Relaxed structures from a DFT study of Au on Si's site next to B on Si's site in Si (Fd-3m)

They can include metastable forms and reference structures, such as a clean host or a free molecule. Learned potentials proposed many of the starting structures, and made any amorphous part.

A periodic cell (AuBSi254, charge +1, net moment 1 μB), relaxed in HSE06:
256
Lattice="-10.8781 10.8781 10.8781 10.8781 -10.8781 10.8781 10.8781 10.8781 -10.8781" pbc="T T T"
Si 9.517 9.519 -9.515
Si 10.875 8.156 -8.156
Si 8.157 10.879 -8.156
Si 6.798 9.518 -6.798
Si 10.877 5.439 -5.438
Si 8.157 8.158 -5.438
Si 5.446 10.878 -5.432
Si 9.515 4.08 -4.079
Si 14.958 4.089 -4.07
Si 6.799 6.796 -4.079
Si 12.238 6.799 -4.079
Si 4.086 9.518 -4.074
Si 9.518 9.519 -4.079
Si 6.808 12.239 -4.07
Si 10.874 2.731 -2.711
Si 16.319 2.723 -2.72
Si 8.159 5.44 -2.718
Si 13.601 5.461 -2.702
Si 5.45 8.155 -2.711
Si 10.883 8.164 -2.721
Si 2.72 10.875 -2.719
Si 8.18 10.882 -2.702
Si 5.442 13.6 -2.72
Si 2.724 16.318 -2.722
Si 4.083 1.364 -1.36
Si 6.798 4.079 -1.365
Si 4.079 6.789 -1.37
Si 9.525 6.806 -1.359
Si 4.079 12.24 -1.363
Si 12.243 4.096 -1.347
Si 6.815 9.524 -1.347
Si 0 0.001 0.005
Si 5.438 0 -0.002
Si 16.318 0.002 -0.003
Si 2.719 2.719 -0.002
Si 8.158 2.722 -0.004
Si 13.597 2.72 0
Si 5.441 5.439 -0.004
Si 10.874 5.462 0.019
Si 2.719 8.151 -0.008
Si 8.181 8.155 0.019
Si -0.001 10.875 0.001
Si 5.439 10.878 0
Si 2.721 13.599 -0.002
Si 0 16.314 0.007
Si 4.083 -1.361 1.362
Si 1.358 1.364 1.362
Si 6.801 1.361 1.359
Si 12.236 1.356 1.354
Si 17.679 1.359 1.357
Si 4.08 4.082 1.359
Si 9.523 4.083 1.363
Si 14.961 4.078 1.355
Si 1.358 6.792 1.351
Si 6.802 6.804 1.363
Si 12.272 6.836 1.381
Si 4.075 9.517 1.354
Si 9.555 9.553 1.381
Si 1.357 12.239 1.358
Si 6.797 12.242 1.355
Si -1.362 14.954 1.364
Si 4.078 14.96 1.357
Si 1.36 17.676 1.363
Si 16.315 -2.72 2.722
Si 2.719 0 2.719
Si 8.157 -0.003 2.717
Si 13.598 -0.001 2.718
Si -0.008 2.727 2.719
Si 5.44 2.721 2.717
Si 10.878 2.713 2.718
Si 16.316 2.72 2.718
Si 2.716 5.438 2.717
Si 8.159 5.44 2.714
Si 13.596 5.431 2.72
Si -0.002 8.156 2.715
Si 5.432 8.159 2.718
Si 2.718 10.879 2.718
Si 8.15 10.877 2.72
Si -0.001 13.596 2.722
Si 5.439 13.597 2.718
Si 2.72 16.316 2.722
Si 10.871 8.152 2.767
Si 1.359 -1.36 4.08
Si 6.798 -1.362 4.079
Si 12.237 -1.362 4.079
Si -1.367 1.367 4.079
Si 4.08 1.361 4.081
Si 9.517 1.355 4.078
Si 14.962 1.356 4.08
Si 1.357 4.079 4.079
Si 6.8 4.081 4.085
Si 12.237 4.071 4.079
Si -1.362 6.799 4.078
Si 4.074 6.798 4.078
Si 9.514 6.795 4.115
Si 1.357 9.518 4.079
Si 6.79 9.518 4.079
Si -1.363 12.237 4.079
Si 4.075 12.243 4.08
Si 1.358 14.958 4.08
Si -1.365 17.672 4.081
Si 2.723 -2.722 5.44
Si 8.157 -2.721 5.439
Si 13.601 -2.721 5.441
Si -0.003 0.004 5.44
Si 5.437 -0.003 5.438
Si 10.875 -0.003 5.441
Si -2.729 2.731 5.442
Si 2.716 2.718 5.438
Si 8.155 2.711 5.438
Si 13.598 2.713 5.438
Si -0.002 5.438 5.439
Si 5.43 5.436 5.438
Si 10.869 5.412 5.446
Si -2.72 8.164 5.433
Si 2.716 8.156 5.441
Si 8.131 8.15 5.446
Si 13.549 8.152 5.444
Si 10.871 10.83 5.444
Si -0.002 10.882 5.441
Si 5.432 10.879 5.438
Si -2.726 13.597 5.436
Si 2.719 13.605 5.446
Si 6.798 -4.08 6.801
Si 12.238 -4.081 6.798
Si 4.078 -1.36 6.801
Si 9.513 -1.362 6.803
Si 1.359 1.359 6.801
Si 6.795 1.355 6.799
Si 12.238 1.355 6.799
Si -1.361 4.08 6.801
Si 4.074 4.076 6.799
Si 9.507 4.064 6.809
Si 14.953 4.082 6.792
Si -4.081 6.806 6.79
Si 1.357 6.794 6.803
Si 6.783 6.788 6.809
Si 12.201 6.795 6.801
Si -1.362 9.519 6.798
Si 4.074 9.519 6.798
Si 9.514 9.482 6.801
Si -4.11 12.233 6.767
Si 1.358 12.245 6.804
Si 6.801 12.234 6.792
Si 13.601 -5.457 8.136
Si -5.459 8.155 8.135
Si -2.738 10.882 8.136
Si -5.442 13.595 8.147
Si 8.159 -5.442 8.157
Si 5.438 -2.717 8.163
Si 10.877 -2.721 8.158
Si 2.721 0.002 8.162
Si 8.15 -0.001 8.166
Si 0.002 2.719 8.163
Si 5.439 2.72 8.155
Si 10.878 2.711 8.161
Si -2.723 5.44 8.157
Si 2.718 5.431 8.166
Si 8.154 5.435 8.162
Si -0.002 8.158 8.158
Si 5.43 8.159 8.161
Si 10.869 8.15 8.184
Si -8.161 10.876 8.165
Si 2.716 10.88 8.159
Si 8.159 10.883 8.157
Si 6.798 -6.795 9.518
Si 12.243 -6.813 9.501
Si 9.515 -4.08 9.517
Si 4.074 -4.048 9.547
Si 1.361 -1.358 9.522
Si 6.785 -1.359 9.531
Si 12.237 -1.362 9.517
Si -1.329 1.355 9.547
Si 4.083 1.364 9.52
Si 9.516 1.355 9.521
Si -4.076 4.079 9.518
Si 1.36 4.066 9.531
Si 6.795 4.076 9.521
Si 12.231 4.081 9.516
Si -6.804 6.804 9.514
Si -1.361 6.796 9.517
Si 4.074 6.797 9.521
Si 9.507 6.788 9.533
Si -9.519 9.518 9.525
Si -4.094 9.524 9.501
Si 1.357 9.518 9.517
Si 6.8 9.512 9.516
Si -1.371 12.239 9.508
Si 4.08 12.238 9.515
Si 8.158 -8.156 10.875
Si 5.436 -5.429 10.88
Si 10.874 -5.448 10.866
Si 2.739 -2.65 10.92
Si 8.152 -2.717 10.878
Si 0.069 0.02 10.92
Si 5.422 0.006 10.894
Si -2.71 2.717 10.88
Si 2.725 2.703 10.894
Si 8.161 2.72 10.877
Si -5.437 5.439 10.875
Si 0.002 5.433 10.878
Si 5.439 5.442 10.877
Si -8.158 8.159 10.883
Si -2.729 8.155 10.866
Si 2.716 8.159 10.879
Si 8.155 8.159 10.885
Si -0.008 10.878 10.87
Si 9.508 -6.79 12.236
Si 6.768 -4.048 12.241
Si 9.515 -1.36 12.238
Si 6.796 1.364 12.233
Si -1.329 4.05 12.241
Si 4.083 4.077 12.233
Si -4.071 6.789 12.236
Si 1.359 6.796 12.238
Si 6.795 6.797 12.242
Si -1.367 9.518 12.23
Si 4.08 9.516 12.236
Si 3.968 -1.201 12.348
Si 1.518 1.249 12.348
B 2.877 0.158 13.439
Si 8.14 -5.418 13.593
Si 5.395 -2.65 13.577
Si 8.154 0.002 13.594
Si 0.069 2.677 13.577
Si 5.421 2.702 13.591
Si -2.699 5.421 13.593
Si 2.721 5.435 13.594
Si 8.15 5.431 13.598
Si -5.432 8.151 13.597
Si -0.003 8.157 13.593
Au 1.598 -1.122 14.719
Si 3.968 1.249 14.798
Si 4.057 -4.042 14.923
Si -1.323 1.338 14.923
Si 6.785 -6.783 14.951
Si 6.794 -1.358 14.955
Si -4.064 4.066 14.951
Si 1.361 4.075 14.955
Si 6.785 4.066 14.955
Si -6.792 6.792 14.957
Si -1.36 6.797 14.956
Si 4.078 6.796 14.957
Si 5.395 0.02 16.247
Si 2.739 2.676 16.247
Si 5.42 -5.417 16.32
Si -2.698 2.701 16.32
Si -5.428 5.43 16.32
Si 0.005 5.439 16.311
Si 5.438 5.433 16.314
Si 4.056 -1.326 17.639
Si 1.393 1.337 17.639
Si 4.074 4.049 17.645
Si -1.353 4.078 17.668
Si -0.004 2.7 19.013
Si -1.355 1.355 20.392

A periodic cell (AuBSi254, net moment 2 μB), relaxed in r2SCAN:
256
Lattice="-10.8885 10.8885 10.8885 10.8885 -10.8885 10.8885 10.8885 10.8885 -10.8885" pbc="T T T"
Si 9.532 9.526 -9.525
Si 10.893 8.163 -8.163
Si 8.169 10.887 -8.165
Si 9.526 6.805 -6.805
Si 6.806 9.528 -6.804
Si 13.606 8.163 -5.45
Si 10.889 5.445 -5.445
Si 8.166 8.164 -5.443
Si 5.445 10.889 -5.441
Si 9.529 4.083 -4.085
Si 14.973 4.091 -4.091
Si 6.804 6.802 -4.081
Si 12.249 6.805 -4.082
Si 4.084 9.527 -4.08
Si 9.535 9.526 -4.091
Si 6.806 12.253 -4.082
Si 4.08 14.995 -4.059
Si 10.899 2.728 -2.728
Si 16.333 2.726 -2.727
Si 2.721 5.437 -2.72
Si 8.164 5.437 -2.721
Si 13.613 5.446 -2.724
Si 5.444 8.163 -2.72
Si 10.887 8.164 -2.722
Si 2.724 10.888 -2.718
Si 8.171 10.889 -2.727
Si 5.445 13.616 -2.719
Si 2.729 16.371 -2.687
Si 9.546 1.369 -1.362
Si 14.974 1.362 -1.363
Si 20.415 1.356 -1.358
Si 1.372 4.061 -1.364
Si 6.802 4.071 -1.361
Si 12.255 4.085 -1.361
Si 4.082 6.8 -1.36
Si 9.524 6.802 -1.361
Si 6.807 9.526 -1.363
Si 12.247 9.527 -1.362
Si 4.083 12.253 -1.358
Si 1.363 14.982 -1.357
Si 10.894 0 0.003
Si 16.334 0 0
Si 2.737 2.676 0
Si 8.16 2.702 -0.005
Si 13.614 2.721 0.001
Si 0.008 5.429 0.001
Si 5.443 5.435 -0.001
Si 10.886 5.438 -0.002
Si 2.719 8.162 -0.001
Si 8.164 8.163 0
Si 13.608 8.165 -0.001
Si 0.001 10.888 -0.001
Si 5.444 10.889 -0.001
Si 10.886 10.889 -0.001
Si 2.724 13.617 0.002
Si 0.014 16.349 0.005
Au 5.234 -0.199 0.207
Si 6.838 1.297 1.343
Si 4.089 4.056 1.35
Si 9.536 -1.357 1.372
Si 14.972 -1.361 1.362
Si 1.408 1.296 1.372
Si 12.254 1.361 1.365
Si 17.695 1.363 1.367
Si -1.343 4.061 1.365
Si 9.525 4.073 1.363
Si 14.973 4.084 1.363
Si 1.364 6.794 1.361
Si 6.803 6.8 1.36
Si 12.247 6.802 1.362
Si -1.359 9.524 1.359
Si 4.082 9.524 1.361
Si 9.525 9.527 1.36
Si 1.363 12.251 1.359
Si 6.802 12.253 1.36
Si -1.353 14.98 1.359
Si 4.081 14.983 1.363
Si 1.383 17.721 1.358
B 3.939 -1.507 1.508
Si 5.285 -2.592 2.608
Si 2.84 -0.155 2.6
Si 10.893 -2.725 2.728
Si 16.334 -2.723 2.724
Si 8.174 -0.013 2.745
Si 13.614 0.002 2.729
Si 0.031 2.687 2.714
Si 5.438 2.666 2.693
Si 10.889 2.719 2.726
Si 16.333 2.728 2.731
Si -2.712 5.434 2.723
Si 2.727 5.426 2.716
Si 8.163 5.435 2.72
Si 13.61 5.443 2.724
Si 0.001 8.161 2.723
Si 5.445 8.162 2.724
Si 10.884 8.163 2.721
Si -2.721 10.887 2.719
Si 2.721 10.889 2.722
Si 8.161 10.888 2.719
Si 0.003 13.613 2.72
Si 5.442 13.617 2.719
Si -2.721 16.334 2.72
Si 2.719 16.346 2.725
Si 6.749 -1.375 4.04
Si 4.07 1.293 4.033
Si 4.087 -4.057 4.062
Si 9.516 -4.079 4.081
Si 14.971 -4.086 4.085
Si 1.384 -1.362 4.058
Si 12.253 -1.362 4.088
Si -1.355 1.359 4.083
Si 9.538 1.36 4.097
Si 14.972 1.369 4.094
Si -4.081 4.093 4.096
Si 1.365 4.069 4.079
Si 6.806 4.053 4.063
Si 12.25 4.085 4.088
Si -1.362 6.803 4.088
Si 4.082 6.794 4.078
Si 9.526 6.8 4.085
Si 1.36 9.524 4.084
Si 6.809 9.524 4.087
Si 12.245 9.527 4.082
Si -1.359 12.25 4.078
Si 4.085 12.251 4.08
Si 9.518 12.252 4.078
Si 1.362 14.974 4.081
Si 5.439 -5.429 5.431
Si 10.881 -5.443 5.442
Si 8.134 -2.716 5.417
Si 13.612 -2.725 5.448
Si 0.015 -0.005 5.429
Si 5.445 -0.003 5.438
Si -2.719 2.724 5.446
Si 2.729 2.686 5.411
Si 8.166 2.716 5.447
Si 0.002 5.438 5.442
Si 5.442 5.424 5.43
Si 2.722 8.161 5.443
Si 13.606 8.166 5.444
Si -0.002 10.893 5.446
Si 5.445 10.888 5.442
Si 10.877 10.885 5.437
Si -2.718 13.615 5.436
Si 2.725 13.613 5.441
Si -5.444 16.328 5.446
Si 10.895 -0.004 5.454
Si 13.613 2.735 5.459
Si 10.89 5.446 5.45
Si -5.448 5.462 5.463
Si -2.728 8.172 5.45
Si 8.174 8.163 5.453
Si 9.524 -6.805 6.804
Si 6.802 -4.082 6.8
Si 12.246 -4.087 6.805
Si 4.08 -1.363 6.799
Si 9.509 -1.366 6.791
Si 1.361 1.358 6.798
Si 6.801 1.355 6.805
Si 12.253 1.364 6.813
Si -1.365 4.09 6.809
Si 4.079 4.06 6.785
Si 9.527 4.083 6.806
Si -4.087 6.835 6.833
Si 1.357 6.802 6.805
Si 6.806 6.792 6.797
Si 12.251 6.81 6.816
Si -1.365 9.528 6.81
Si 4.085 9.523 6.802
Si 9.541 9.523 6.822
Si 1.367 12.25 6.802
Si 6.805 12.25 6.803
Si -4.085 12.258 6.792
Si 8.163 -5.443 8.163
Si 5.442 -2.72 8.163
Si 10.879 -2.724 8.158
Si 2.72 -0.002 8.163
Si 8.166 0 8.166
Si -0.001 2.723 8.163
Si 5.443 2.72 8.164
Si 10.892 2.727 8.17
Si 2.721 5.433 8.155
Si 8.169 5.444 8.168
Si -2.731 5.455 8.175
Si -5.472 8.209 8.211
Si -0.004 8.171 8.172
Si 5.445 8.158 8.16
Si 10.915 8.173 8.198
Si -2.726 10.919 8.171
Si 2.725 10.886 8.165
Si 8.166 10.888 8.166
Si -5.447 13.592 8.173
Si 6.806 -6.806 9.527
Si 4.085 -4.082 9.527
Si 9.532 -4.093 9.526
Si 6.806 -1.364 9.526
Si 12.245 -1.364 9.523
Si -1.363 1.364 9.527
Si 4.078 1.362 9.525
Si 9.529 1.362 9.527
Si -4.09 4.091 9.534
Si 1.35 4.09 9.525
Si 6.805 4.082 9.526
Si -1.381 6.828 9.532
Si 4.083 6.797 9.52
Si 9.532 6.806 9.53
Si 1.365 9.528 9.529
Si 6.806 9.523 9.525
Si -4.087 9.592 9.549
Si -6.799 12.197 9.501
Si -6.825 6.863 9.596
Si -9.485 9.516 9.583
Si 8.167 -8.168 10.889
Si 5.445 -5.445 10.888
Si 8.17 -2.728 10.888
Si 5.444 0.001 10.887
Si -2.725 2.727 10.888
Si 2.715 2.727 10.888
Si 8.171 2.726 10.888
Si 5.445 5.443 10.887
Si -5.446 5.461 10.891
Si -0.015 5.458 10.893
Si -2.755 8.199 10.917
Si 2.725 8.162 10.886
Si 8.169 8.168 10.89
Si -10.884 10.887 10.887
Si -8.053 8.3 11.047
Si 4.081 -1.361 12.249
Si 1.351 1.368 12.249
Si 6.807 1.362 12.248
Si 4.082 4.083 12.248
Si 6.805 6.806 12.248
Si 6.812 -4.09 12.25
Si -1.385 4.105 12.252
Si 1.362 6.806 12.25
Si -4.15 6.862 12.269
Si 5.446 -2.725 13.609
Si 2.715 0.002 13.608
Si -0.015 2.734 13.608
Si 5.443 2.721 13.608
Si 2.722 5.442 13.611
Si -2.757 5.481 13.604
Si 4.082 -4.081 14.973
Si 6.803 -1.36 14.969
Si 4.079 1.362 14.968
Si -4.088 4.093 14.969
Si 1.355 4.085 14.97
Si 6.804 4.084 14.967
Si 5.441 0 16.329
Si -2.727 2.727 16.328
Si 2.716 2.72 16.332
Si 4.072 -1.352 17.691
Si 1.344 1.362 17.682
Si 4.079 4.076 17.695
Si 2.695 -0.006 19.048
Si -0.006 2.718 19.054

A periodic cell (AuBSi254, net moment 2 μB), relaxed in HSE06:
256
Lattice="-10.8781 10.8781 10.8781 10.8781 -10.8781 10.8781 10.8781 10.8781 -10.8781" pbc="T T T"
Si 9.522 9.518 -9.516
Si 10.881 8.156 -8.154
Si 8.16 10.877 -8.157
Si 9.516 6.799 -6.799
Si 6.799 9.519 -6.797
Si 10.879 5.441 -5.441
Si 8.157 8.157 -5.437
Si 13.593 8.156 -5.445
Si 5.44 10.879 -5.435
Si 9.521 4.08 -4.082
Si 14.959 4.087 -4.087
Si 6.797 6.795 -4.077
Si 12.237 6.8 -4.078
Si 4.08 9.517 -4.076
Si 9.525 9.517 -4.086
Si 6.799 12.241 -4.077
Si 4.076 14.982 -4.054
Si 10.893 2.727 -2.727
Si 16.318 2.724 -2.725
Si 2.718 5.43 -2.717
Si 8.157 5.432 -2.719
Si 13.601 5.442 -2.721
Si 5.438 8.155 -2.717
Si 10.876 8.156 -2.719
Si 2.722 10.877 -2.715
Si 8.162 10.878 -2.723
Si 5.439 13.603 -2.716
Si 2.727 16.357 -2.684
Si 9.543 1.37 -1.362
Si 14.96 1.361 -1.363
Si 20.394 1.356 -1.357
Si 1.37 4.056 -1.362
Si 6.795 4.068 -1.361
Si 12.246 4.082 -1.359
Si 4.078 6.792 -1.358
Si 9.516 6.795 -1.359
Si 6.8 9.517 -1.361
Si 12.235 9.519 -1.36
Si 4.079 12.241 -1.357
Si 1.362 14.969 -1.355
Si 0.003 -0.001 -0.001
Si 10.886 -0.001 0.003
Si 16.319 0.001 0
Si 2.733 2.672 -0.001
Si 8.156 2.699 -0.01
Si 13.602 2.719 0.001
Si 0.007 5.423 0.001
Si 5.438 5.429 -0.001
Si 10.875 5.432 -0.002
Si 2.716 8.154 -0.001
Si 8.156 8.154 0.001
Si 13.595 8.157 -0.001
Si 0.002 10.878 -0.001
Si 5.438 10.878 -0.001
Si 10.874 10.879 -0.001
Si 2.722 13.605 0.002
Si 0.013 16.335 0.005
Au 5.222 -0.207 0.211
Si 6.845 1.29 1.34
Si 4.085 4.05 1.347
Si 9.532 -1.357 1.372
Si 14.959 -1.36 1.361
Si 1.406 1.294 1.371
Si 12.244 1.36 1.363
Si 17.678 1.362 1.366
Si -1.343 4.058 1.365
Si 9.516 4.068 1.362
Si 14.96 4.08 1.362
Si 1.363 6.787 1.36
Si 6.796 6.792 1.359
Si 12.235 6.795 1.361
Si -1.357 9.514 1.358
Si 4.078 9.514 1.36
Si 9.515 9.517 1.359
Si 1.362 12.239 1.357
Si 6.795 12.241 1.358
Si -1.352 14.966 1.358
Si 4.076 14.97 1.362
Si 1.38 17.706 1.357
B 3.923 -1.514 1.521
Si 5.279 -2.59 2.608
Si 2.833 -0.155 2.601
Si 10.885 -2.724 2.726
Si 16.318 -2.721 2.721
Si 8.171 -0.02 2.746
Si 13.602 0.002 2.727
Si 0.031 2.684 2.712
Si 5.431 2.655 2.685
Si 10.88 2.715 2.723
Si 16.318 2.727 2.73
Si -2.71 5.43 2.721
Si 2.725 5.419 2.713
Si 8.155 5.428 2.717
Si 13.598 5.438 2.721
Si 0.001 8.153 2.72
Si 5.439 8.153 2.722
Si 10.874 8.154 2.718
Si -2.718 10.876 2.717
Si 2.719 10.878 2.72
Si 8.153 10.877 2.716
Si 0.003 13.6 2.717
Si 5.437 13.605 2.716
Si 2.716 16.331 2.723
Si 6.742 -1.375 4.038
Si 4.064 1.29 4.03
Si 4.082 -4.054 4.06
Si 9.508 -4.075 4.078
Si 14.957 -4.082 4.081
Si 1.38 -1.36 4.057
Si 12.242 -1.361 4.085
Si -1.355 1.358 4.08
Si 9.53 1.359 4.093
Si 14.958 1.368 4.09
Si 6.799 4.043 4.054
Si -4.078 4.092 4.095
Si 1.362 4.065 4.075
Si 12.239 4.081 4.085
Si -1.361 6.797 4.085
Si 4.078 6.786 4.074
Si 9.516 6.792 4.081
Si 1.359 9.514 4.08
Si 6.803 9.514 4.083
Si 12.233 9.517 4.078
Si -1.357 12.238 4.074
Si 4.082 12.239 4.076
Si 9.509 12.241 4.074
Si 1.361 14.96 4.077
Si 5.434 -5.423 5.426
Si 10.871 -5.438 5.437
Si 8.127 -2.714 5.412
Si 13.6 -2.723 5.444
Si 0.012 -0.004 5.426
Si 5.439 -0.002 5.433
Si 10.885 -0.004 5.449
Si -2.717 2.722 5.441
Si 2.726 2.683 5.405
Si 8.158 2.713 5.441
Si 0.002 5.433 5.437
Si 5.438 5.415 5.422
Si 10.88 5.441 5.445
Si -2.725 8.165 5.445
Si 2.719 8.152 5.437
Si 8.166 8.155 5.447
Si 13.593 8.158 5.439
Si -0.001 10.882 5.441
Si 5.44 10.877 5.436
Si 10.865 10.875 5.431
Si -2.714 13.603 5.429
Si 2.723 13.601 5.434
Si -5.439 16.312 5.441
Si 13.601 2.733 5.454
Si -5.443 5.46 5.461
Si 9.514 -6.798 6.798
Si 6.795 -4.078 6.794
Si 12.235 -4.084 6.799
Si 4.076 -1.361 6.793
Si 9.501 -1.364 6.785
Si 1.359 1.358 6.792
Si 6.795 1.355 6.798
Si 12.242 1.363 6.807
Si -1.364 4.087 6.803
Si 4.074 4.056 6.779
Si 9.518 4.079 6.799
Si -4.084 6.833 6.831
Si 1.356 6.796 6.798
Si 6.799 6.783 6.788
Si 12.238 6.804 6.81
Si -1.363 9.519 6.804
Si 4.081 9.514 6.794
Si 9.531 9.513 6.815
Si -4.081 12.248 6.782
Si 1.368 12.238 6.795
Si 6.798 12.239 6.796
Si 2.719 5.428 8.147
Si 8.155 -5.438 8.156
Si 5.437 -2.717 8.155
Si 10.868 -2.722 8.151
Si 2.717 -0.001 8.155
Si 8.159 0 8.158
Si -0.002 2.721 8.155
Si 5.438 2.717 8.157
Si 10.882 2.725 8.162
Si 8.161 5.439 8.16
Si -2.728 5.451 8.168
Si 5.44 8.15 8.151
Si -5.47 8.208 8.208
Si -0.004 8.163 8.164
Si 10.904 8.165 8.19
Si -2.717 10.918 8.159
Si 2.724 10.876 8.156
Si 8.158 10.878 8.157
Si -5.44 13.58 8.162
Si 6.799 -6.799 9.518
Si 4.082 -4.077 9.518
Si 9.523 -4.089 9.517
Si 6.8 -1.362 9.517
Si 12.233 -1.363 9.514
Si -1.362 1.363 9.517
Si 4.074 1.361 9.517
Si 9.521 1.361 9.518
Si -4.086 4.088 9.525
Si 1.349 4.087 9.516
Si 6.799 4.078 9.516
Si -1.381 6.823 9.523
Si 4.079 6.79 9.51
Si 9.522 6.8 9.52
Si 1.365 9.519 9.519
Si 6.799 9.514 9.515
Si -4.069 9.588 9.538
Si -6.799 12.188 9.482
Si -6.82 6.859 9.59
Si -9.478 9.507 9.574
Si 8.159 -8.16 10.879
Si 5.44 -5.439 10.878
Si 8.162 -2.725 10.877
Si 5.438 0.001 10.877
Si -2.723 2.725 10.877
Si 2.711 2.724 10.877
Si 8.164 2.724 10.877
Si 5.439 5.438 10.876
Si -5.441 5.457 10.881
Si -0.015 5.453 10.882
Si -2.75 8.191 10.912
Si 2.723 8.154 10.876
Si 8.161 8.16 10.879
Si -8.047 8.293 11.037
Si 6.805 -4.086 12.239
Si 4.077 -1.36 12.238
Si 1.349 1.367 12.237
Si 6.801 1.361 12.236
Si -1.384 4.102 12.24
Si 4.078 4.078 12.236
Si 1.362 6.798 12.239
Si 6.798 6.8 12.235
Si -4.148 6.856 12.259
Si 5.44 -2.723 13.596
Si 2.712 0.002 13.595
Si -0.016 2.732 13.594
Si 5.438 2.718 13.595
Si 2.72 5.436 13.598
Si 8.159 5.441 13.595
Si -2.754 5.477 13.591
Si 4.078 -4.077 14.959
Si 6.797 -1.358 14.955
Si 4.075 1.36 14.954
Si -4.085 4.09 14.954
Si 1.354 4.081 14.956
Si 6.798 4.081 14.952
Si 5.435 0 16.313
Si -2.725 2.725 16.312
Si 2.713 2.717 16.315
Si 4.068 -1.35 17.674
Si 1.341 1.361 17.664
Si 4.075 4.071 17.678
Si 2.688 -0.009 19.026
Si -0.007 2.716 19.035
